Q: What does SevenNet-l3i5 (machine-learned potential) give for cubic LaAlO3 (Pm-3m) (-4.5% uniaxial strain along [111])?
A: The E_strain is 25.53 meV per atom and the axial stress under uniaxial loading (tensile positive) is -16.63 GPa.

Q: What does rSCAN give for tetragonal CaPd2As2 (#139) (-3% biaxial strain parallel to (001)) (remark: doubtful)?
A: The E_strain is 13.70 meV per atom.

Q: What does MACE-MPA-0 (machine-learned potential) give for cubic PrAu2Cd (#225) (+0.75% biaxial strain parallel to (001)) (remark: not the ground state)?
A: The E_strain is 0.509 meV per atom and the mean in-plane stress (negative in compression) is 0.475 GPa.

Task: estimate the GFN1-xTB (tight binding) result for monoclinic GaAlAsP (#6) (-4.5% [010] uniaxial strain).
Answer: E_strain 14.67 meV per atom and axial stress under uniaxial loading (tensile positive) -4.888 GPa